[LDA] LiMoP2O8 (space group P2_1/c), -4.5% uniaxial strain along [100], other dimensions held: largest single-site spin moment (m_max) = 0.762 Bohr magnetons
[revPBE] VIr3 (space group Pm-3m): calculated band gap Eg = 0.00 eV
[PET-OMat-S (machine-learned potential)] Y2Pd2BiSb (space group R3m): GH = 41.31 GPa, polycrystalline Young's modulus (Hill) = 106.2 GPa, single-crystal elastic constant C11 = 139.6 GPa, single-crystal elastic constant C12 = 55.24 GPa, single-crystal elastic constant C13 = 52.24 GPa, single-crystal elastic constant C33 = 142.4 GPa
[GGA-PBEsol] GaAl (space group R-3m), -3% biaxial strain in the (0001) plane, other dimensions held: density of states N(E) averaged over approximately EF ± 0.2 eV = 0.376 states/eV per atom, Fermi-surface average of vF = 14.36 10⁵ m/s
[GGA-PBE] HfTi3MoN5 (space group R3m): enthalpy of formation = -1.40 eV per atom
[GGA-PBEsol] RuNiAg (space group Fmm2): density of states N(E) averaged over approximately EF ± 0.2 eV = 1.545 states/eV per atom, Fermi-surface average of vF = 2.435 10⁵ m/s, spin polarization near the Fermi level = -19.10 %, largest single-site spin moment (m_max) = 0.548 Bohr magnetons
[PET-OMat-S (machine-learned potential)] Cr4GaTlC2 (space group P-6m2): single-crystal elastic constant C44 = 84.74 GPa, polycrystalline Poisson's ratio ν (Hill average) = 0.240, longitudinal wave speed cL in a polycrystal = 5.289 km/s, S-wave velocity of the polycrystalline material = 3.095 km/s, ΘD (elastic) = 442.6 K
[r²SCAN] CsCl-type thallium bromide (space group Pm-3m): single-crystal elastic constant C44 = 8.61 GPa, polycrystalline Poisson's ratio ν (Hill average) = 0.317, longitudinal wave speed cL in a polycrystal = 2.264 km/s, S-wave velocity of the polycrystalline material = 1.173 km/s, ΘD (elastic) = 123.2 K; vs experiment: C44 7.57 GPa (cubic, single crystal, 298 K), Poisson's ratio 0.323 (CsCl type, single crystal, 298 K, Hill average of single-crystal constants, ultrasonic pulse), longitudinal speed of sound 2.142 km/s (CsCl type, single crystal, 298 K, Hill average of single-crystal constants, ultrasonic pulse), transverse speed of sound 1.096 km/s (CsCl type, single crystal, 298 K, Hill average of single-crystal constants, ultrasonic pulse), Debye temperature 116 K (cubic, single crystal)
[GGA-PBEsol] YInN2 (space group R-3m): static dielectric constant ε0 = 36.4
[LDA+U] manganese selenate (space group Cmcm), spins alternating (001) planes (remark: doubtful: it includes the strain energy of another functional's geometry): energy relative to the FM-initialized state = -50.03 meV per Mn atom
[PET-OMat-S (machine-learned potential)] In6PAs5 (space group P3m1): GH = 26.64 GPa, polycrystalline Young's modulus (Hill) = 67.78 GPa, single-crystal elastic constant C11 = 90.17 GPa, single-crystal elastic constant C12 = 31.84 GPa, single-crystal elastic constant C13 = 26.01 GPa, single-crystal elastic constant C33 = 97.78 GPa
[GGA-PBEsol] Al2AsSb (space group C222), -4.5% uniaxial strain along [100]: maximum first-shell Sb–neighbour separation r_max = 2.647 angstrom, mean ε_trans = 1.599 %
[GGA-PBE] Hf2ZrTiO8 (space group C2/m), -2.25% biaxial strain in the (001) plane: lattice constant a = 9.384 angstrom, b = 6.212 angstrom, lattice parameter c = 4.956 angstrom, ρ_calc = 7.173 g cm⁻³, average nearest-neighbor distance = 2.014 angstrom, shortest bond length from Hf to its first coordination sphere = 2.050 angstrom
[GFN1-xTB (tight binding)] B4SbP3 (space group P-43m): Vickers hardness (empirical model) = 17.31 GPa, longitudinal wave speed cL in a polycrystal = 8.578 km/s, S-wave velocity of the polycrystalline material = 5.289 km/s, ΘD (elastic) = 737.6 K
[GGA-PBE] MgZn6O7 (space group Imm2), +3% biaxial strain in the (001) plane: lattice constant a = 3.374 angstrom, b = 23.58 angstrom, lattice parameter c = 4.400 angstrom, ρ_calc = 5.015 g cm⁻³, average nearest-neighbor distance = 2.009 angstrom, shortest bond length from Mg to its first coordination sphere = 1.993 angstrom
[SevenNet-l3i5 (machine-learned potential)] MoZn3 (space group Pm-3m), on the lattice of TiZn3: longitudinal wave speed cL in a polycrystal = 4.483 km/s, S-wave velocity of the polycrystalline material = 1.932 km/s, ΘD (elastic) = 262.8 K